With HSE06, we obtain for a neutral Pd vacancy (next to 2 Au, 4 In and 6 Pd) in Pd5AuIn2 (I4/mmm) (32-atom cell) a DOS within ~0.4 eV of E_F of 0.250 states/eV per atom.
With MACE-MPA-0 (machine-learned potential), we obtain for ordered Sr₂AlGeAs₀.₅P₀.₅ (Pm) a formation energy from the elements of -0.71 eV/atom.
Calculations on a 2D sheet of TiSnPtSe₆ (P312) (2 monolayers) with r2SCAN+rVV10 yield a hole effective mass (harmonic mean over directions) of 0.295 m_0.
Calculations on neutral Va_Mg (site 3 of 3) in SrMg₆In₆ (C2/m) (26-atom cell, chemical potentials of the pure elements) with PET-OMat-S (machine-learned potential) yield an energy of formation of 0.54 eV.
Calculations on a (100) slab of Ca₃Mg₂Al₇ (roughly 14 angstroms thick, using the ordered phase's crystallographic axes, outermost aluminum atoms replaced by cadmium) with HSE06 (remark: doubtful: a label or description may not fit the structure that was computed) yield a work function Φ of 3.43 eV.
With EAM (force field), we obtain for ZrAuNi₄ (F4̄3m) a ν_H of 0.344, a speed of sound (longitudinal, polycrystalline) of 4.743 km/s, a transverse acoustic velocity v_T in polycrystalline form of 2.313 km/s and a θ_D from elastic constants of 326.4 K.
With PBEsol, we obtain for As substituting for Li in ferroelectric LiTaO3 (R3c) (1 in 8) a calculated maximum gap around the Fermi energy of 2.055 eV and a calculated occupied-unoccupied gap of 0.763 eV. As measured, undoped LiTaO3 (R3c) has a band gap of 4.7 eV.
With PBEsol, we obtain for ordered Ta₀.₅Nb₀.₅N (P3m1) a DOS within ~0.4 eV of E_F of 0.202 states/eV per atom.
With PBEsol, we obtain for the (112̄0) surface of Ni₂Sn (P6₃/mmc) (film 8.5 angstroms in thickness) a specific surface energy of 1.39 J m⁻².
With r²SCAN, we obtain for Na_Si in D88 Ti₅Si₃ (1 of 12 replaced) a ΔE_sub of 5.77 eV.
Calculations on YInSe₃ (R3c) with TASK yield a hole effective mass (harmonic mean over directions) of 0.599 m_0.
Calculations on neutral Naᵢ in NaTi₅Se₈ (C2/m) (28-atom cell, chemical potentials of the pure elements) with HSE06 (remark: doubtful: it includes the strain energy of another functional's geometry) yield an energy of formation of -0.45 eV.
With SevenNet-l3i5+D3(BJ) (machine-learned potential), we obtain for a sheet of TeP2O6F2 (P-3) (2 layers) an energy of cleavage of 0.26 J m⁻².
Calculations on a 2D sheet of MgAu₂F₈ (C2/m) (2 monolayers) with HSE06+D3 yield a mean NN distance of 1.925 Å, a distance between the outermost atomic planes of 8.418 Å and an average layer spacing d_avg of 5.425 Å.
With MACE-MPA-0 (machine-learned potential), we obtain for neutral Va_Fe in Fe₃As (Pm3̄n) (32-atom cell, Fe-rich growth conditions) an energy of formation of 0.19 eV.
Calculations on Mg substituting for Ca in CaHfN2 (R-3m) (1 in 16) with HSE06 yield a lattice parameter a of 3.274 Å, a unit-cell parameter c of 16.68 Å, a ⟨d_NN⟩ (dopant site, 6-fold coordination) of 2.428 Å and a relative change in volume per atom of -0.714 %.
With r²SCAN, we obtain for Mg₇Y₃Ru (P6₃/mmc) a lattice parameter a of 10.20 Å and a unit-cell parameter c of 6.057 Å.
With r²SCAN, we obtain for Sn_Si (next to 5 Si, 1 Ta and 4 W) in TaW₂Mo₂Si₁₀ (I4/mmm) (5% Sn substitution) a lattice parameter a of 3.237 Å, a unit-cell parameter c of 39.84 Å, a ⟨d_NN⟩ (dopant site, 10-fold coordination) of 2.736 Å and a relative change in volume per atom of 2.358 %.
With HSE06, we obtain for Ni_Sb in tellurantimony (Sb₂Te₃) (1 of 14 replaced) a calculated maximum gap around the Fermi energy of 0.358 eV and a largest single-site spin moment (m_max) of 1.386 μ_B. In experiments on undoped Sb2Te3 (R-3m), the band gap is 0.3 eV (300 K).
With vdW-DF3-opt2, we obtain for the (001) surface of Ni₅GeAs₂ (Immm) (film 16.8 angstroms in thickness) a work function Φ of 5.11 eV.
Calculations on Sb substituting for Ge in Fe6BGe2 (P-62m) (1 in 6) with N12 (remark: doubtful: it includes the strain energy of another functional's geometry) yield a ΔE_sub of 1.11 eV.
Calculations on the (010) surface of ordered In₀.₅Ga₀.₅As (Pmc2₁) (film 21.6 angstroms in thickness) with r²SCAN yield a specific surface energy of 0.57 J m⁻².
With AM05, we obtain for Hf_V in B2 VRu (1 of 16 replaced) a DOS within ~0.4 eV of E_F of 1.538 states/eV per atom.
With optB88-vdW, we obtain for neutral Va_S in a sheet of TaSSe (supercell size: 36 atoms) (remark: doubtful) a work function Φ of 5.70 eV.
Calculations on the (101) surface of RuAl₂ (I4/mmm) (film 14.6 angstroms in thickness) with LDA (remark: doubtful: it includes the strain energy of another functional's geometry) yield a specific surface energy of 2.54 J m⁻².
With PBEsol, we obtain for the (010) surface of Rb₂CdFCl₃ (Immm) (film 12.9 angstroms in thickness) a specific surface energy of 0.21 J m⁻².
With HSE06, we obtain for the (110) surface of NbW (Amm2) (film 7.8 angstroms in thickness) a DOS within ~0.2 eV of E_F of 0.681 states/eV per atom.
With SOGGA, we obtain for NaSrAs (F-43m) (remark: without LO-TO splitting) a highest phonon wavenumber at q = 0 (without LO–TO splitting) of 162 cm⁻¹.
With r²SCAN, we obtain for neutral Nᵢ in Y₂Sc₂GaN₅ (R3m) (supercell size: 30 atoms) a calculated occupied-unoccupied gap of 0.000 eV.
With HSE06, we obtain for neutral Va_Fe in Mg₂Fe₃P (R3̄m) (supercell size: 24 atoms) (remark: not the ground state) a largest single-site spin moment (m_max) of 2.814 μ_B.
With HSE06, we obtain for S_N in Sc₄Ge₂N (I4/mmm) (1 of 5 replaced) a ΔE_sub of 2.32 eV.
Calculations on AuSn5Sb4 (I4/mmm) with SG4 (remark: doubtful: it includes the strain energy of another functional's geometry) yield a formation energy from the elements of -0.06 eV/atom.